First-principles data

Formula	System	Theory	Remark	Result
amorphous SiO2 with 4.1 OH per 100 Å² of surface	dicarbonyl(cyclopentadienyl)(ethyl)ruthenium adsorbed on a full inhibitor layer of (dimethylamino)trimethylsilane (bound by SiMe3(NMe2) + H* → SiC3H9* + C2H7N; 2.8 per nm²), 1.45 nm² supercell	transition-state theory on optB88-vdW//r²SCAN+rVV10	not checked against measurements; one patch of a glass that a learned potential made; the slab has a lower form; with estimated vibrations	log10 of the rate constant for non-dissociative desorption in s⁻¹ at 150 °C 9.3; log10 of the rate constant for non-dissociative desorption in s⁻¹ at 250 °C 11.0; log10 of the rate constant for non-dissociative desorption in s⁻¹ at 350 °C 12.1
hydroxylated (-111) surface of monoclinic ZrO2, with 4.5 bridging OH groups per nm²	tetrakis(dimethylamido)molybdenum adsorbed, 1.33 nm² supercell	transition-state theory on rev-vdW-DF2//r²SCAN+rVV10	not checked against measurements; includes a rearrangement of the surface	log10 of the rate constant for non-dissociative desorption in s⁻¹ at 150 °C 12.7
bare Mo(110)	H2 adsorbed on a full inhibitor layer of methanethiol (bound by MeSH → CH3S* + ½ H2; 7.8 per nm²), 1.54 nm² cell	transition-state theory on rev-vdW-DF2//r²SCAN+rVV10	r2SCAN+rVV10 missed its lab check on layers' densities and losses	log10 of the rate constant for non-dissociative desorption in s⁻¹ at 150 °C 12.0; log10 of the rate constant for non-dissociative desorption in s⁻¹ at 250 °C 11.9; log10 of the rate constant for non-dissociative desorption in s⁻¹ at 350 °C 11.8; log10 of the rate constant for non-dissociative desorption in s⁻¹ at 450 °C 11.8
clean (0001) surface of ruthenium	tetrakis(tert-butoxo)hafnium adsorbed on a full inhibitor layer of butylphosphonic acid (bound by BuPO3H2 → PC4H10O3* + ½ H2; 5.7 per nm²), 1.57 nm² supercell	transition-state theory on r²SCAN+rVV10	not checked against measurements; the reference layer relaxed to a lower form; with estimated vibrations	log10 of the rate constant for non-dissociative desorption in s⁻¹ at 150 °C 11.6
amorphous Al2O3 with 7.2 OH per 100 Å² of surface	MoO2Cl2 adsorbed on a full inhibitor layer of benzotriazole (bound by benzotriazole + OH* → C6H4N3* + H2O; 3.6 per nm²), 1.11 nm² supercell	transition-state theory on ωB97M-V//r²SCAN+rVV10	not checked against measurements; one patch of a glass that a learned potential made; the slab has a lower form; with estimated vibrations	log10 of the rate constant for non-dissociative desorption in s⁻¹ at 250 °C 12.5
H-terminated Si(100)-(2×1), one H per surface dimer atom	SiH3(NSi2H6) adsorbed, 1.18 nm² supercell	transition-state theory on optB88-vdW//r²SCAN+rVV10	not checked against measurements	log10 of the rate constant for non-dissociative desorption in s⁻¹ at 150 °C 11.3; log10 of the rate constant for non-dissociative desorption in s⁻¹ at 250 °C 12.4
clean (110) surface of tungsten	Mo(CO)6 adsorbed on a full inhibitor layer of 1,3-dimethylimidazol-2-ylidene (bound by IMe → C5H7N2* + ½ H2; 3.4 per nm²), 1.48 nm² supercell	transition-state theory on rev-vdW-DF2//r²SCAN+rVV10	not checked against measurements; with estimated vibrations	log10 of the rate constant for non-dissociative desorption in s⁻¹ at 150 °C 12.4
amorphous Si3N4 surface with 4.3 NH2 nm⁻² and 4.3 NH nm⁻²	H2O adsorbed on a full inhibitor layer of acetylacetone (enol) (bound by Hacac + NH2* → C5H7O2* + NH3; 3.4 per nm²), 1.16 nm² supercell	transition-state theory on rev-vdW-DF2//r²SCAN+rVV10	r2SCAN+rVV10 missed its lab check on layers' densities and losses; one patch of a glass that a learned potential made; the slab has a lower form	log10 of the rate constant for non-dissociative desorption in s⁻¹ at 150 °C 12.5
clean TiN(100) surface	(1-ethyl-1,4-cyclohexadiene)(ethylbenzene)ruthenium adsorbed on a full inhibitor layer of pyridine (bound by pyridine → C5H4N* + ½ H2; 4.5 per nm²), 1.78 nm² supercell	transition-state theory on optB88-vdW//r²SCAN+rVV10	not checked against measurements; its electronic state is in doubt; with estimated vibrations	log10 of the rate constant for non-dissociative desorption in s⁻¹ at 150 °C 11.0; log10 of the rate constant for non-dissociative desorption in s⁻¹ at 250 °C 12.5
amorphous HfO2 with 6.7 OH per 100 Å² of surface	H2 adsorbed on a full inhibitor layer of acetylacetone (enol) (bound by Hacac + OH* → C5H7O2* + H2O; 3.3 per nm²), 1.19 nm² supercell	transition-state theory on optB88-vdW//r²SCAN+rVV10	r2SCAN+rVV10 missed its lab check on layers' densities and losses; one patch of a glass that a learned potential made	log10 of the rate constant for non-dissociative desorption in s⁻¹ at 150 °C 12.9
clean (111) surface of copper	methoxo(methyl)bis(methylcyclopentadienyl)hafnium adsorbed on a full inhibitor layer of acetylacetone (enol) (bound by Hacac → C5H7O2* + ½ H2; 2.7 per nm²), 1.48 nm² supercell	transition-state theory on r²SCAN+rVV10	not checked against measurements; the inhibitors move aside, over an unknown barrier; with estimated vibrations	log10 of the rate constant for non-dissociative desorption in s⁻¹ at 150 °C 12.0